Simulation summary

Q: What does HSE06 ΔSCF on r²SCAN geometries give for an O atom (neighbours Ga at 1.86 Å (which has 5 O), Ga at 1.90 Å (4 O), Zn at 2.03 Å (5 O); 2.73 Å from the defect) at interstitial H (charge -1; as H on metal; nearest metals Ga at 1.6 Å, Ga at 1.8 Å, Ga at 2.8 Å, In at 3.0 Å and Ga at 3.2 Å) in a-InGaZnO (In:Ga:Zn = 1:2:1) (remark: not checked against measurements; a learned potential made the glass; usually not the lowest form at this charge; without the cell's charged background, about 0.2 eV higher per unit of positive charge)?
A: The core-level O 1s binding-energy shift (relative to its element's mean in the defect-free film) is -0.60 eV.

Task: estimate the r²SCAN ΔSCF result for the P-P pair (P_Si–P_Si) in zircon-type HfSiO4 (charge 0, atom: O with 1 P at 1.55 Å and 2 Hf at 2.22 to 2.34 Å, 1.5 Å from the defect) (remark: such values missed their lab check).
Answer: core-level O 1s binding-energy shift (relative to the perfect crystal) 1.20 eV, initial-state part of the O 1s shift (relative to the perfect crystal) 1.05 eV and final-state (screening) part of the O 1s shift (relative to the perfect crystal) 0.15 eV

Task: estimate the LAK ΔSCF on r²SCAN geometries result for an O atom (neighbours Ga at 1.80 Å (which has 4 O), Ga at 1.90 Å (4 O), In at 2.20 Å (5 O); 2.41 Å from the defect) at interstitial H (charge -1; as H on metal; nearest metals Ga at 1.7 Å, In at 1.9 Å, In at 2.4 Å, Ga at 2.9 Å and Ga at 3.4 Å) in amorphous In-Ga oxide (In:Ga = 1:2) (remark: not checked against measurements; a learned potential made the glass; usually not the lowest form at this charge; without the cell's charged background, about 0.2 eV higher per unit of positive charge).
Answer: core-level O 1s binding-energy shift (relative to its element's mean in the defect-free film) -0.56 eV

Q: What does HSE06 ΔSCF on r²SCAN geometries give for an O atom (neighbours Ga at 1.86 Å (which has 4 O), In at 2.10 Å (5 O), In at 2.14 Å (6 O)) in a-InGaO (In:Ga = 2:1) (pristine, quenched model 8) (remark: not checked against measurements; a learned potential made the glass)?
A: The core-level O 1s binding-energy shift (relative to its element's mean in the defect-free film) is -0.13 eV.

Q: What does LAK ΔSCF on r²SCAN geometries give for an O atom (neighbours Ga at 1.88 Å (which has 4 O), Ga at 1.89 Å (4 O), Ga at 1.91 Å (4 O)) in a-GaZnO (Ga:Zn = 5:1) (pristine, quenched model 5) (remark: not checked against measurements; a learned potential made the glass)?
A: The core-level O 1s binding-energy shift (relative to its element's mean in the defect-free film) is 0.67 eV.

Q: What does r²SCAN ΔSCF give for an O atom (bonded to 1 Ti at 1.85 Å and 2 Al at 1.98 to 2.00 Å; bonded to the added Ti; 3.9 Å into the amorphous Al2O3 from the electrode's outer plane) at Ti on Al's site (2.2 Å into the amorphous Al2O3 from the electrode's outer plane) in a stack of amorphous Al2O3 film with TiN(001) top and bottom electrodes and 5.2 × 10¹⁴ cm⁻² of extra oxygen (remark: atoms' shifts narrowly missed their lab check; one small model of the interface; the stack has a lower, rebuilt form)?
A: The core-level O 1s binding-energy shift (relative to the same atom without the defect) is 0.19 eV.

Task: estimate the PBEsol ΔSCF on HSE06 geometries result for an O atom (bonded to 1 B at 1.36 Å and 1 Si at 1.63 Å with an angle of 141°; bonded to the added B; 1.7 Å into the amorphous SiO2 from the interface) at a Si dangling bond (backed by two O and one Si) with B in place of the Si (charge 0; 1.1 Å into the amorphous SiO2 from the interface) in a stack of SiO2 on (110)-oriented Si0.75Ge0.25 strained to match the silicon lattice (remark: atoms' shifts narrowly missed their lab check; one small model of the interface).
Answer: core-level O 1s binding-energy shift (relative to the mean line inside the amorphous SiO2 without the defect) -0.36 eV, initial-state part of the O 1s shift (relative to the mean line inside the amorphous SiO2 without the defect) 0.33 eV and final-state (screening) part of the O 1s shift (relative to the mean line inside the amorphous SiO2 without the defect) -0.69 eV

Q: What does r²SCAN ΔSCF give for an O atom (neighbours In at 2.09 Å (which has 5 O), In at 2.16 Å (6 O), In at 2.21 Å (5 O); 2.58 Å from the defect) at interstitial H (charge -1; as H on metal; nearest metals In at 1.7 Å, In at 2.0 Å, In at 3.0 Å, In at 3.3 Å and In at 3.4 Å) in a-InGaO (In:Ga = 3:1) (remark: not checked against measurements; a learned potential made the glass; usually not the lowest form at this charge; without the cell's charged background, about 0.2 eV higher per unit of positive charge)?
A: The core-level O 1s binding-energy shift (relative to its element's mean in the defect-free film) is -0.22 eV.

Q: What does PBEsol ΔSCF on HSE06 geometries give for an O atom (bonded to 2 Ga at 1.89 Å and 1 In at 2.15 Å; 4.5 Å from the defect's centre; 1.1 Å into the amorphous In3GaZn2O8 from the interface) at an O vacancy (charge +2; 1.1 Å into the amorphous In3GaZn2O8 from the interface) in a stack of amorphous Al2O3 film on amorphous In3GaZn2O8 (remark: atoms' shifts narrowly missed their lab check; one small model of the interface; includes a wider rearrangement of the stack; not converged with the cell's size)?
A: The core-level O 1s binding-energy shift (relative to the mean line inside the amorphous In3GaZn2O8 without the defect) is 0.91 eV and the initial-state part of the O 1s shift (relative to the mean line inside the amorphous In3GaZn2O8 without the defect) is 0.63 eV.

Task: estimate the HSE06 ΔSCF result for an O atom (bonded to 1 Si at 1.70 Å, 1 Ga at 1.99 Å and 1 In at 2.14 Å; bonded to the added Si; 3.3 Å into the amorphous InGaZn4O7 from the interface) at Si on Zn's site with added H (charge +3; 3.7 Å into the amorphous InGaZn4O7 from the interface) in a stack of amorphous HfO2 film on amorphous InGaZn4O7 (remark: atoms' shifts narrowly missed their lab check; one small model of the interface; includes a wider rearrangement of the stack).
Answer: core-level O 1s binding-energy shift (relative to the mean line inside the amorphous InGaZn4O7 without the defect) 2.17 eV

Task: estimate the PBEsol ΔSCF on r²SCAN geometries result for the H-La pair (H_i–La_Hf) in m-HfO2 (charge -2, atom: O with 2 Hf at 1.98 to 2.08 Å, 1 La at 2.28 Å and 1 O at 2.42 Å, 2.3 Å from the defect) (remark: such values missed their lab check).
Answer: core-level O 1s binding-energy shift (relative to the same site in the perfect crystal) -0.95 eV and core-level O 1s binding-energy shift (relative to the mean over O's sites in the perfect crystal) -1.19 eV

Task: estimate the r²SCAN ΔSCF result for an O atom (of a hydroxyl; neighbours In at 2.12 Å (which has 6 O), In at 2.14 Å (6 O); H at 0.978 Å; 0.98 Å from the defect) at interstitial H (charge +1; as a hydroxyl; nearest metals Zn at 2.3 Å, In at 2.5 Å, In at 2.6 Å, In at 2.8 Å and In at 2.9 Å) in a-InZnO (In:Zn = 1:2) (remark: a learned potential made the glass; without the cell's charged background, about 0.2 eV higher per unit of positive charge).
Answer: core-level O 1s binding-energy shift (relative to its element's mean in the defect-free film) 0.93 eV